First-principles data

Formula  Case  Functional  Remark  Stable charge state at the VBM of 4H-SiC [e]  q(EF = EC), 4H-SiC [e]
missing C atom near the SiO₂/4H-SiC(112̄0) interface  at a depth of 5.3 Å in the 4H-SiC from interface 1, site bound to 4 Si  DFT (r2SCAN)  one site in one model; shallow levels aren't counted  2  -2